* Cr2Mn(01-12) surface (P-3m1, No. 164): r2SCAN+rVV10 WF 4.29 eV
* VCu3P2 (Cm): r2SCAN+rVV10 volume per atom 12.5 A^3/atom
* Cu4HfO4 (Pcca, No. 54): r2SCAN+rVV10 magnetization M 0.00 μB/atom
* dibromine pentoxide (P21/c, No. 14): the RPA on formation and cohesion (on r2SCAN's orbitals) RPA formation energy 0.37 eV per atom, cohesive energy in the random-phase approximation 1.72 eV per atom
* HgO7Sb2Sr (P4122, No. 91): G0W0 from r2SCAN, before the exciton calculated Eg (G0W0, no excitonic correction) 2.56 eV
* Ti2O3(SO4) (Cccm): r2SCAN+rVV10 crystallographic density Dx 3.08 g/cm^3, decomposition energy ΔEd (compound minus competing phases) 54 meV/atom, E_coh per atom 5.83 eV per atom
* MnFe3In2O9 (Cmcm): r2SCAN+U+rVV10 E(trial's own order) − E(lowest order found, collinear or not) 8.4 meV per magnetic atom, energy gain of noncollinear order at fixed geometry 8.8 meV per magnetic atom, relative spin angle θ for the closest neighbors that are not collinear 133 deg, energy gain of noncollinear order over the lowest collinear state 7.1 meV per magnetic atom, energy gain of noncoplanar order over the lowest coplanar or collinear state 0.0 meV per magnetic atom, EFM − E_min (minimum over collinear and non-collinear orders) 192 meV per magnetic atom
* CFe6Ta2 (I4/mmm, No. 139): r2SCAN with spin-orbit coupling in second variation orbital magnetic moment of the most magnetic atom (r2SCAN) 0.054 μ_B